GGA-PBEsol predicts that a neutral gallium antisite on the indium site (site 2 of 2) in In₂GaAlN₄ (P3m1, trigonal) (32-atom simulation cell) has a mean outward shift of the defect site's first shell of neighbours of -0.145 Å and a largest shift of a host atom of 0.165 Å. GGA-PBEsol gives a neutral missing titanium atom (site 3 of 3) in ordered Zr₀.₂₅Ti₀.₇₅Si (Pm, monoclinic) (32-atom simulation cell) a mean outward shift of the defect site's first shell of neighbours of -0.051 Å and a largest shift of a host atom of 0.104 Å. GGA-PBEsol gives a neutral missing carbon atom in CSi₇ (Amm2, orthorhombic) (32-atom simulation cell) a mean outward shift of the defect site's first shell of neighbours of -0.038 Å and a largest shift of a host atom of 0.267 Å. GGA-PBEsol gives a neutral phosphorus antisite on the arsenic site in Cs₂SiAsP (Ima2, orthorhombic) (30-atom simulation cell) a mean outward shift of the defect site's first shell of neighbours of -0.022 Å and a largest shift of a host atom of 0.069 Å.